Computed values

LaTiN2 (space group P4/nmm, no. 129)
functional: r2SCAN
L* (CIELAB colour): 53
a* (CIELAB colour): 36
CIELAB b*: -1
C*ab: 36

SrIrAl2 (space group R-3m, no. 166)
functional: r2SCAN
L* (CIELAB colour): 79
a* (CIELAB colour): 0.00
CIELAB b*: 11
C*ab: 11

ScZr2TiO (space group P4/mmm, no. 123)
functional: r2SCAN
L* (CIELAB colour): 79
a* (CIELAB colour): -2
CIELAB b*: 4
C*ab: 5

YZrIr4 (space group F-43m, no. 216)
functional: r2SCAN
L* (CIELAB colour): 86
a* (CIELAB colour): -2
CIELAB b*: -1
C*ab: 2

AcPtH2 (space group R-3m)
functional: r2SCAN
L* (CIELAB colour): 61
a* (CIELAB colour): 20
CIELAB b*: 34
C*ab: 40

Ba3Pd4Ge2 (space group C2/m)
functional: r2SCAN
L* (CIELAB colour): 74
a* (CIELAB colour): -3
CIELAB b*: 8
C*ab: 9

Ag5Zn (space group Cm, no. 8)
functional: r2SCAN
L* (CIELAB colour): 96
a* (CIELAB colour): -1
CIELAB b*: 2
C*ab: 2

Sc6Ge2AsS3 (space group C2/m, no. 12)
functional: r2SCAN
L* (CIELAB colour): 70
a* (CIELAB colour): -1
CIELAB b*: 5
C*ab: 5

Y2ZnAl2 (space group P4/mbm)
functional: r2SCAN
L* (CIELAB colour): 78
a* (CIELAB colour): -2
CIELAB b*: 1
C*ab: 2

La3Rh7Sb4 (space group C2/m, no. 12)
functional: r2SCAN
L* (CIELAB colour): 76
a* (CIELAB colour): 0.00
CIELAB b*: 5
C*ab: 5

La8Ga2Bi (space group C2/m)
functional: r2SCAN
L* (CIELAB colour): 83
a* (CIELAB colour): -1
CIELAB b*: 3
C*ab: 3

PuB6 (space group Pm-3m, no. 221)
functional: r2SCAN
L* (CIELAB colour): 63
a* (CIELAB colour): 4
CIELAB b*: 3
C*ab: 5

Ca2Pt6SiB (space group R-3m, no. 166)
functional: r2SCAN
L* (CIELAB colour): 79
a* (CIELAB colour): -1
CIELAB b*: 2
C*ab: 2

Ru2MnGe (space group P4/mmm, no. 123)
functional: r2SCAN
L* (CIELAB colour): 76
a* (CIELAB colour): 1
CIELAB b*: 0.00
C*ab: 1

D019 Mn3Ga (space group P6_3/mmc, no. 194)
functional: r2SCAN
L* (CIELAB colour): 74
a* (CIELAB colour): 3
CIELAB b*: 2
C*ab: 4

TiTa5W6 (space group Immm, no. 71)
functional: r2SCAN
L* (CIELAB colour): 74
a* (CIELAB colour): 3
CIELAB b*: -1
C*ab: 3

CuZn8 (space group I4/mmm, no. 139)
functional: r2SCAN
L* (CIELAB colour): 96
a* (CIELAB colour): -1
CIELAB b*: 3
C*ab: 3

Mg8Pd2Pt (space group C2/m)
functional: r2SCAN
L* (CIELAB colour): 88
a* (CIELAB colour): -1
CIELAB b*: 3
C*ab: 3

Ca2InGa (space group P4/mmm, no. 123)
functional: r2SCAN
L* (CIELAB colour): 83
a* (CIELAB colour): 9
CIELAB b*: 8
C*ab: 12

Sr4InAl3 (space group Pmm2, no. 25)
functional: r2SCAN
L* (CIELAB colour): 73
a* (CIELAB colour): 0.00
CIELAB b*: 3
C*ab: 3

MgZnAl4 (space group Pmmm, no. 47)
functional: r2SCAN
L* (CIELAB colour): 94
a* (CIELAB colour): -1
CIELAB b*: -1
C*ab: 1

LaIn3Te4 (space group R-3m, no. 166)
functional: r2SCAN+rVV10
L* (CIELAB colour): 71
a* (CIELAB colour): -1
CIELAB b*: -9
C*ab: 9

Ba2In7Ga (space group P-4m2)
functional: r2SCAN
L* (CIELAB colour): 82
a* (CIELAB colour): 1
CIELAB b*: -4
C*ab: 4

Mg5In2Ga (space group I4/mmm, no. 139)
functional: r2SCAN
L* (CIELAB colour): 93
a* (CIELAB colour): 0.00
CIELAB b*: 0.00
C*ab: 0.00